Calculated properties

| Compound | System | Theory | Remark | Result |
|---|---|---|---|---|
| TiN(001)/m-HfO2(010)/TiN(001) (+3.7 O/nm²) | O atom (bonded to 2 Hf at 2.08 to 2.14 Å and 1 Ti at 2.08 Å; 2.5 Å from the defect's centre; 2.0 Å into the monoclinic HfO2(010) from the electrode's outer plane) at an O vacancy (2.0 Å into the monoclinic HfO2(010) from the electrode's outer plane) in a stack | PBEsol ΔSCF on r²SCAN geometries | atoms' shifts narrowly missed their lab check; one small model of the interface; a lower structure may be missing; the oxide's binding energies are probably too high | O 1s CEBE (zero at EF, scale calibrated to one measured line) 530.48 eV |
| gaseous Si(nPr)Cl3 | name: trichloro(propyl)silane | B2GP-PLYP-D3(BJ)//ωB97X-D3(BJ) | not checked against measurements | ionization energy without geometry relaxation 10.91 eV; adiabatic IP 10.04 eV; anion vertical detachment energy 2.46 eV |
| alpha-quartz silicon(IV) oxide | Ir at the Si position, charge 0, spin 3/2, about C1 symmetry, nucleus: O with 1 Si at 1.61 Å and 1 Ir at 1.84 Å, part of the defect, 1.84 Å from the atom with the most spin | HSE06 | - | l = 1 component of the spin population in the atom's PAW sphere 0.196 electrons |
| the gas-phase dissociation CH2BrI → CH2I + Br | - | CCSD(T)//ωB97X-D3(BJ) | not checked against measurements | 0 K bond dissociation energy 2.70 eV |